Simulation summary

trigonal LiScTe2 (P-3m1, trigonal) by r2SCAN+rVV10 -> energy of decomposition releasing solid tellurium 2.12 eV per Te atom, weight loss as tellurium in the first decomposition step 12.5 %